DFT results

With r2SCAN meta-GGA, we obtain for CsBeI3 in Immm an electronic permittivity by r2SCAN of 3.37.

With r2SCAN meta-GGA, we obtain for ScOCl (scandium oxychloride) in P4/nmm, no. 129 an electronic permittivity by r2SCAN of 3.91.

With r2SCAN meta-GGA, we obtain for CaNbO<sub>3</sub>(OH) in P2<sub>1</sub>, no. 4 an electronic permittivity by r2SCAN of 4.11.

Calculations on cotunnite-type strontium hydride with r2SCAN meta-GGA yield an electronic permittivity by r2SCAN of 3.80.

Calculations on Ba<sub>2</sub>SrNbO<sub>5</sub>(OH) in Cm, no. 8 with r2SCAN meta-GGA yield an electronic permittivity by r2SCAN of 3.82.

With r2SCAN meta-GGA, we obtain for LaBiO<sub>2</sub>Se in I4mm, no. 107 an electronic permittivity by r2SCAN of 7.63.

Calculations on CdZnGe<sub>2</sub>O<sub>6</sub> in R3, no. 146 with r2SCAN meta-GGA yield an electronic permittivity by r2SCAN of 4.09.

Calculations on SmCuO2 in R-3m with r2SCAN meta-GGA yield an electronic permittivity by r2SCAN of 4.67.

Calculations on RbNbWO<sub>6</sub> in Cc, no. 9 with r2SCAN meta-GGA yield an electronic permittivity by r2SCAN of 4.40.

With r2SCAN meta-GGA, we obtain for CaHI (calcium hydride iodide) in P4/nmm, no. 129 an electronic permittivity by r2SCAN of 4.19.

With r2SCAN meta-GGA, we obtain for MgWN<sub>2</sub> in P6<sub>3</sub>/mmc, no. 194 an electronic permittivity by r2SCAN of 9.94.

Calculations on layered perovskite K<sub>2</sub>MgF<sub>4</sub> with r2SCAN meta-GGA yield an electronic permittivity by r2SCAN of 1.96.

Calculations on Na<sub>3</sub>AgS<sub>2</sub> in Ibam, no. 72 with r2SCAN meta-GGA yield an electronic permittivity by r2SCAN of 3.83.

Calculations on CaIn<sub>2</sub>P<sub>2</sub> in P6<sub>3</sub>/mmc, no. 194 with r2SCAN meta-GGA yield an electronic permittivity by r2SCAN of 10.14.

With r2SCAN meta-GGA, we obtain for SrBeF<sub>4</sub> (strontium fluoroberyllate) in Pnma, no. 62 an electronic permittivity by r2SCAN of 2.12.

With r2SCAN meta-GGA, we obtain for CrVO4-type InPO4 in Cmcm an electronic permittivity by r2SCAN of 3.05.

With r2SCAN meta-GGA, we obtain for KSn2Ta3O10 in P4/mmm an electronic permittivity by r2SCAN of 4.85.

With r2SCAN meta-GGA, we obtain for GeF<sub>2</sub> (germanium difluoride) in Pnma, no. 62 an electronic permittivity by r2SCAN of 2.85.

Calculations on TiGeO4 in I-4m2 with r2SCAN meta-GGA yield an electronic permittivity by r2SCAN of 4.87.

With r2SCAN meta-GGA, we obtain for Zn<sub>2</sub>Sb<sub>3</sub>Br in C2/c, no. 15 an electronic permittivity by r2SCAN of 10.21.

Calculations on Ba3W2O9 in R-3c with r2SCAN meta-GGA yield an electronic permittivity by r2SCAN of 3.91.

Calculations on PbBi<sub>12</sub>O<sub>20</sub> in I23, no. 197 with r2SCAN meta-GGA yield an electronic permittivity by r2SCAN of 5.88.

With r2SCAN meta-GGA, we obtain for AgBiO<sub>2</sub> in R-3m, no. 166 an electronic permittivity by r2SCAN of 5.99.

With r2SCAN meta-GGA, we obtain for Li<sub>5</sub>AsS<sub>4</sub>Cl<sub>2</sub> in Amm2, no. 38 an electronic permittivity by r2SCAN of 3.84.